Computed values

With GGA-PBEsol, we obtain for a neutral missing germanium atom in Ti₄Si₃Ge (#10) (32-atom supercell, elemental reference states) a formation enthalpy of 2.28 eV.